First-principles data

| crystal | space group | system | theory | remark | threshold defect concentration (lowering the lattice thermal conductivity at 300 K by 10%) [cm⁻³] | threshold defect concentration (lowering the lattice thermal conductivity at 300 K by 50%) [cm⁻³] |
|---|---|---|---|---|---|---|
| beta-trisilicon tetranitride | - | Fe in an interstitial position, uncharged, 2 unpaired electrons per defect, mean over crystal directions | HSE06 (partly with r2SCAN force constants) + T-matrix and Boltzmann transport | the same calculation in r2SCAN missed its lab check; leaves out scattering by the defect's spin or reorientation; may not be converged in the phonon mesh; this method makes the pure crystal's conductivity far too high; a defect's relative effect may be much too large | 7.2e+18 | 1.6e+20 |
| bixbyite In2O3 | Ia-3 | La on In's site, C2-symmetric In site, charge +2, no free-carrier scattering | PBEsol (partly with r2SCAN force constants) + T-matrix and Boltzmann transport | the same calculation in r2SCAN missed its lab check on dopants that give free carriers; the defect's scattering is probably a little low; rough, as an atom is too loosely held to be harmonic | 8.6e+18 | 1.6e+20 |
| zinc-blende BP | F-43m | interstitial Al, charge +2, 1 unpaired electron, no free-carrier scattering | r2SCAN + T-matrix and Boltzmann transport | this method missed its lab check on dopants that give free carriers; leaves out scattering by the defect's spin or reorientation; the force constants are rough; sensitive to a small gap between the defect's levels | 5.2e+18 | 8.1e+19 |
| zinc blende GeSi | - | substitutional Au impurity at the Ge site, ordered model, q = +1, without phonon-carrier scattering | HSE06 (partly with r2SCAN force constants) + T-matrix and Boltzmann transport | the same calculation in r2SCAN missed its lab check on dopants that give free carriers; rough, as its electronic state depends on the k-points; the real, disordered material conducts heat much less well; rough, as an atom is too loosely held to be harmonic; the force constants are rough | 2.8e+17 | 7.1e+18 |
| diamond-cubic Ge | Fd-3m | Na on Ge's site, charge -3, Na relaxed off the site, like an interstitial beside a vacancy, no free-carrier scattering | PBEsol (partly with r2SCAN force constants) + T-matrix and Boltzmann transport | the same calculation in r2SCAN missed its lab check on dopants that give free carriers; from a small supercell, whose images affect the defect strongly; the host's gap nearly or wholly closes in this functional; rough, as an atom is too loosely held to be harmonic; sensitive to a small gap between the defect's levels | 3.3e+18 | 5.3e+19 |
| alpha-Al2O3 | R-3c | interstitial Si, charge +2, no free-carrier scattering, averaged over directions | r2SCAN + T-matrix and Boltzmann transport | this method missed its lab check on dopants that give free carriers; the defect's scattering is probably a little low | 1.5e+19 | 2.4e+20 |